Computed values

AgLuSi$_{2}$O$_{6}$ (space group C2/c, monoclinic) by HSE06 hybrid DFT -> theoretical smallest direct gap 4.54 eV, theoretical band gap including spin-orbit coupling 4.36 eV, density ρ 5.73 g/cm^3, signed distance to the hull of all other phases (positive above) 26 meV per atom
La2Pd3Ga5 (space group Ibam) by r2SCAN meta-GGA -> net spin moment 0.00 Bohr magnetons per atom
α-Rh$_{2}$As by r2SCAN+rVV10 -> volume 15.2 Å³ per atom
AlGeS$_{3}$ (space group R$\bar{3}$, rhombohedral) by optB86b-vdW -> formation energy -0.72 eV atom⁻¹
Mg2RuSi2 (space group C2/m) by r2SCAN meta-GGA -> volume 16.8 Å³ per atom
BiIn2O3F3 (space group P21/c) by r2SCAN meta-GGA -> high-frequency dielectric constant ε$_{∞}$ (r2SCAN) 3.90
BeGaB3O7 (space group Pnna) by HSE06 hybrid DFT -> volume 7.5 Å³ per atom
RhIr8HgAl8 (space group P4/nmm) by r2SCAN meta-GGA -> net spin moment 0.00 Bohr magnetons per atom
Ta3CrC4 (space group Pm-3m) by r2SCAN meta-GGA (remark: the magnetic order is undecided) -> net spin moment 0.29 Bohr magnetons per atom
CuAl$_{2}$O$_{4}$H (space group P2$_{1}$/c, monoclinic) by r2SCAN+D4 -> bulk modulus 159 GPa
Si3C5 (space group P-43m) by r2SCAN+rVV10 -> density ρ 3.28 g/cm^3, signed distance to the hull of all other phases (positive above) 394 meV per atom, atomisation energy per atom 6.47 eV atom⁻¹
magnesium iridium telluride (Mg$_{2}$Ir$_{3}$Te$_{6}$) (space group P$\bar{3}$1m, trigonal) by DFT (PBEsol) -> volume 23.4 Å³ per atom